First-principles data

α-Zr (P63/mmc), -3.6% biaxial strain in the (0001) plane by r2SCAN → minimum optical phonon frequency ω_min at the Γ point (imaginary modes negative) 77.99 1/cm